With RPBE//rev-vdW-DF2, we obtain for CH₃C(C)OH* dissociation into CH₃CC* and OH* on Ru(0001) an activation barrier from the adsorbed reactant of 0.79 eV. With r2SCAN, we obtain for a Zn atom (neighbours O at 1.90, 1.92 and 2.00 Å; H at 1.76 Å; nearest metal Zn at 3.13 Å; 1.76 Å from the defect) at an O vacancy holding one H (charge +1; as H on metal; the missing O was bonded to 3 In and 1 Zn; nearest metals Zn at 2.2 Å, In at 2.2 Å, In at 2.3 Å, In at 2.3 Å and Zn at 3.4 Å) in amorphous In-Zn oxide (In:Zn = 2:1) (remark: not checked against measurements; a learned potential made the glass; without the cell's charged background, about 0.2 eV higher per unit of positive charge; with the core hole its sign may differ) an initial-state Zn 1s binding-energy shift (relative to its element's mean in the defect-free film) of 0.47 eV and an initial-state Zn 1s binding-energy shift (relative to the same atom without the defect) of 0.39 eV. With ωB97M-V//r2SCAN+rVV10, we obtain for atomic oxygen adsorbed on the Ge(100)-(2×1) surface with one SH and one H per dimer, all SH groups on the same side of the dimer row (adsorbate loading of 0.78 per nm²) (remark: not checked against measurements; a bond of the surface opens) an adsorption energy (negative if bound) of -5.42 eV and an adsorption energy (against half a free O2 molecule) of -2.74 eV. With PBEsol ΔSCF on r2SCAN+rVV10 geometries, we obtain for a Cl atom (in Cl3In; bonded to In; one of 2 alike) of reacted InCl3 (inserted into a surface Si-Si bond) on Si(100)-(2×1), with one H on each dimer atom (coverage 0.85 per nm²) (remark: its lab check passed, but had no case like this; other products may be lower) a core-level Cl 2p3/2 binding energy (from the vacuum level of the adsorbate-free surface, calibrated to one measured line) of 202.73 eV. Calculations on an Al atom (in C2H6Al; bonded to 2 C, and to 2 N of the surface) of reacted AlMe3 (split into C2H6Al (on Al and N) and CH3 (on Al)) on bare AlN (101̄0) substrate (coverage = 1.08/nm2) with HSE06 ΔSCF on r2SCAN+rVV10 geometries (remark: its lab check passed, but had no case like this; its calibration, in a metal, may not carry over; other products may be lower) yield a core-level Al 2p3/2 binding energy (from the vacuum level of the adsorbate-free surface, calibrated to one measured line) of 78.49 eV. Calculations on the Kr–Sr pair (neutral atoms, isolated) (lowest-lying state found, unrestricted orbitals) with scalar-relativistic CCSD(T) (remark: unlike r2SCAN's) yield a net number of unpaired spins (0.3 Å apart) of 0.00 and a net number of unpaired spins (1.3 Å apart) of 2. With LDA, we obtain for wurtzite GaN alloyed with Zn and Si at 8.33% and 8.33% of the cation sites, respectively ((0001) film, 0% epitaxial strain, one Ga₄₀Zn₄Si₄N₄₈ SQS supercell) (remark: not checked against measurements) a static permittivity perpendicular to c (at fixed strain) of 9.99 and a static permittivity along c (at fixed strain) of 11.09. Calculations on the gas-phase dissociation ZnMe2(NH3) → ZnMe(NH3) + CH3 with CCSD(T)//ωB97X-D3(BJ) (remark: not checked against measurements) yield a bond dissociation energy at 0 K of 3.25 eV. Calculations on free-standing h-BN monolayer with one B vacancy, the 3 atoms bordering it swapped for O, plus one Li adatom (adsorbed state, relaxed) with r2SCAN+rVV10 yield a Bader charge of Li of 0.43 e, a Hirshfeld moment of Li of 0.49 μB, a net spin moment of 1 μB and a shortest Li-O distance of 1.92 Å. Calculations on dissociation of adsorbed SiCl₃ into SiCl₂* and Cl* on Si-terminated NiSi₂(111) with rev-vdW-DF2 (remark: this method missed its lab check) yield an activation barrier from the adsorbed reactant of 0.85 eV. Calculations on MoSi₂(0 0 1) surface (I4/mmm) (outer planes as cut: Mo/Si/Si/Mo at depths of 0.0/1.3/2.6/3.9 Å, axes: 3.2 × 3.2 × 7.9 Å) with RPBE//rev-vdW-DF2 (remark: not checked against measurements) yield a work function of 3.7 eV. As measured, MoSi2 (I4/mmm) has a work function of 4.73 eV. Calculations on the reaction [C5H9N2]* + RuO4 → [C5H9N2]O2RuO2* at a full inhibitor layer of 1,3-dimethylimidazol-2-ylidene (bound by IMe + H* → C5H9N2*; 0.7 per nm²) on methyl-functionalized amorphous SiO₂ (model of SiOCH) with 2.8 Si-CH₃/nm² and 1.4 OH/nm² (cell footprint 1.45 nm²) with optB88-vdW//r2SCAN+rVV10 (remark: not checked against measurements; a product has no bond to the surface, and might desorb; one patch of a glass that a learned potential made; the slab may have a lower form) yield a reaction energy (from the separated reactants to the adsorbed products) of -0.80 eV. With DD-PBE0 on HSE06 geometries, we obtain for a Ge atom occupying an Al lattice site (Ge_Al) in corundum (Al₂O₃) (charge 0, spin 1/2, about C3 symmetry, nucleus: Al with 6 O at 1.85 to 1.97 Å, 3.59 Å from the atom with the most spin, mean of 3 alike) (remark: this charge is never the stable one) a quadrupole coupling eQVzz/h of ²⁷Al of 2.31 MHz and a net spin on the atom (in its Voronoi cell) of 0.002 electrons. Calculations on AlClI* → AlCl* + I* on Al/Sc-terminated Al₃Sc(111) with r2SCAN+rVV10//rev-vdW-DF2 (remark: the same calculation in rev-vdW-DF2 missed its lab check) yield an activation barrier from the adsorbed reactant of 0.03 eV. Calculations on NH₃ on Cp-precovered Rh(111) (1.9 Cp/nm²) (1.57 nm² of surface per periodic cell) with r2SCAN+rVV10//rev-vdW-DF2 (remark: the same calculation in rev-vdW-DF2 missed its lab check on clean surfaces; the slab's lower magnetic state isn't used; the clean surface's cell may differ in width) yield a change in adsorption energy from the clean surface (positive if weaker) of 0.26 eV. Calculations on the gas-phase dissociative electron attachment e⁻ + PH2Ph → PH2 + Ph⁻ with B2GP-PLYP-D3(BJ)//ωB97X-D3(BJ) (remark: not checked against measurements) yield a thermochemical threshold energy at 0 K of 2.44 eV.